Task: estimate the DFT-r2SCAN result for CGe2SiSn4 in Amm2 (remark: without LO-TO splitting).
Answer: highest optical phonon frequency at Γ 488 1/cm

Task: estimate the DFT-r2SCAN result for Co2LaSi2Zr in P-3m1 (-3% biaxial strain parallel to (0001), zero out-of-plane strain) (remark: without LO-TO splitting).
Answer: highest optical phonon frequency at Γ 366 1/cm

Task: estimate the DFT-r2SCAN result for Hg2Mg2S3Se in R3m ((11-20) in-plane biaxial strain of -1%) (remark: without LO-TO splitting).
Answer: highest optical phonon frequency at Γ 366 1/cm

Task: estimate the PET-OMAD-S (machine-learned potential) result for Sr6SiGeO2 in Imm2 (at 2 GPa) (remark: without LO-TO splitting).
Answer: highest optical phonon frequency at Γ 376 1/cm